First-principles data

formula	method	remark	formation energy, ΔE_form, using solid Ru, CH4 gas and H2 gas as references [eV]
Ru(cyclo[C(C(CH3)2)CHCHC(CH3)CHCH]) adsorbed on Ru(0001)	rev-vdW-DF2	this method missed its lab check	7.65